DFT results

formula; case; theory; bond length from Co to the ligand's carbonyl O [Å]; d_min(Co–OH2) [angstrom]; Co–H2O bond length (max) [angstrom]
aqueous [Co(CH4N2O)(H2O)5]²⁺; "octahedral, quartet, ligand bound by 1 carbonyl O; ligand, in any protonation state: urea"; B3LYP-D4/C-PCM with no outer waters; 2.054; 2.126; 2.146